Q: What does LDA give for scheelite-type barium molybdate(VI)?
A: The calculated band gap is 4.17 eV.
Measurements on BaMoO4 (I41/a) find an optical gap of 4.47 eV (scheelite, powder, ball-milled 30 min at 850 rpm, crystallite size 27 nm, UV-Vis absorption).